Computed values

With RPBE//r²SCAN+rVV10, we obtain for the reaction Al* + 3 F* + Ga(NMe2)3(g) → Al vacancy + AlF2(NMe2)(g) + GaF(NMe2)2(g) at a top Al atom (originally bonded to 2 O and 2 F) on amorphous Al2O3 surface with an F coverage of 7.2 nm⁻² (surface unit cell of 1.11 nm²) (remark: r2SCAN+rVV10 missed its lab check on which materials etch; one patch of a glass that a learned potential made; the surface is metastable, as it has a lower form) an overall reaction energy per removed atom of 1.76 eV.
With rev-vdW-DF2//r²SCAN+rVV10, we obtain for the reaction Al* + 3 F* + 2 PMe3(g) → Al vacancy + AlF3(PMe3)2(g) at a top Al atom (originally bonded to 5 F) on glassy AlF3 (surface unit cell of 1.39 nm²) (remark: not checked against measurements; one site of one small amorphous model) an overall reaction energy per removed atom of 1.62 eV.